Fr4 Hf1 Te4 (I$\bar{4}$2m) by r²SCAN+rVV10 shifted to the HSE06 gap -> zero-frequency electronic refractive index 2.10, ε$_∞$ 4.43, real refractive index (589 nm) 2.26, Δn(λ → ∞) 0.015, birefringence (λ = 589 nm) 0.015, constringence 8.0
Nb1 O8 Sb3 (Pc) by r²SCAN shifted to the HSE06 gap -> zero-frequency electronic refractive index 2.23, ε$_∞$ 4.99, real refractive index (589 nm) 2.32, Δn(λ → ∞) 0.108, birefringence (λ = 589 nm) 0.125, constringence 18
B4 Ce1 O12 Y3 (R32) by r²SCAN+U shifted to the HSE06 gap -> zero-frequency electronic refractive index 1.68, ε$_∞$ 2.82, real refractive index (589 nm) 1.69, Δn(λ → ∞) 0.047, birefringence (λ = 589 nm) 0.049, constringence 77
Ag1 Bi1 Ca1 F6 (P4$_2$nm) by r²SCAN shifted to the HSE06 gap + spin-orbit coupling -> zero-frequency electronic refractive index 1.60, ε$_∞$ 2.57, real refractive index (589 nm) 1.63, Δn(λ → ∞) 0.039, birefringence (λ = 589 nm) 0.041, constringence 36
Ba2 Cu1 F14 Mg1 V2 (C2/c) by r²SCAN+U shifted to the HSE06 gap -> zero-frequency electronic refractive index 1.56, ε$_∞$ 2.45, real refractive index (589 nm) 1.59, Δn(λ → ∞) 0.026, birefringence (λ = 589 nm) 0.054, constringence 17
ordered Sr$_{0.5}$Ca$_{0.5}$CeAs$_2$ (P2/m) by r²SCAN+rVV10 shifted to the HSE06 gap -> zero-frequency electronic refractive index 3.67, ε$_∞$ 13.5, real refractive index (589 nm) 3.19, Δn(λ → ∞) 0.419, birefringence (λ = 589 nm) 0.291, energy at which direct absorption first reaches 1 per micrometre 1.20 eV
ZnVSF5 (P-1) by r²SCAN+U shifted to the HSE06 gap -> zero-frequency electronic refractive index 1.64, ε$_∞$ 2.70, Δn(λ → ∞) 0.327, birefringence (λ = 589 nm) 1.308, energy at which direct absorption first reaches 1 per micrometre 1.76 eV, calculated onset–gap separation (E$_{onset}$ − E$_{gap}$) 0.00 eV
Na4 O5 Se1 (P$\bar{1}$) by r²SCAN shifted to the HSE06 gap -> zero-frequency electronic refractive index 1.67, ε$_∞$ 2.79, real refractive index (589 nm) 1.70, Δn(λ → ∞) 0.054, birefringence (λ = 589 nm) 0.061, constringence 34
Ag2Ta2(P2O7)3 (P63/m) by r²SCAN shifted to the HSE06 gap -> zero-frequency electronic refractive index 1.69, ε$_∞$ 2.87, real refractive index (589 nm) 1.73, Δn(λ → ∞) 0.035, birefringence (λ = 589 nm) 0.042, constringence 26
Y2GeWO8 (I-4) by r²SCAN shifted to the HSE06 gap -> zero-frequency electronic refractive index 2.02, ε$_∞$ 4.09, real refractive index (589 nm) 2.06, Δn(λ → ∞) 0.077, birefringence (λ = 589 nm) 0.085, constringence 37
cobalt monogermanide (CoGe) (Pnma) by r²SCAN shifted to the HSE06 gap -> zero-frequency electronic refractive index 4.45, ε$_∞$ 19.8, real refractive index (589 nm) 6.68, Δn(λ → ∞) 0.484, birefringence (λ = 589 nm) 2.128, energy at which direct absorption first reaches 1 per micrometre 1.89 eV
LiCaGaN2 (P21/c) by r²SCAN shifted to the HSE06 gap -> zero-frequency electronic refractive index 2.25, ε$_∞$ 5.08, real refractive index (589 nm) 2.34, Δn(λ → ∞) 0.054, birefringence (λ = 589 nm) 0.064, constringence 19